compound & symmetry & method & remark & result \\
\hline
V5Te4 & I4/m & DFT-r2SCAN & doubtful & lattice parameter a 10.24 angstrom; c 3.954 angstrom; theoretical density 6.121 g/cm³; mean distance to the closest neighbouring atom 2.805 angstrom; smallest first-neighbour distance of vanadium 2.799 angstrom; d$_{max}$ from V to its first coordination shell 2.906 angstrom \\
Bi2ScSbTe6 & Pm & TASK & - & calculated minimum direct energy gap 1.338 eV \\
Cd3PbSe2Te2 & Fmm2 & PET-OMat-S (machine-learned potential) & - & lowest zone-centre optic mode frequency (negative when imaginary) 33.45 cm^-1 \\
Zn$_{2}$BeMgSe$_{4}$ & Ama2 & DFT-HSE06 & - & atomic volume 22.2 Å^3/atom \\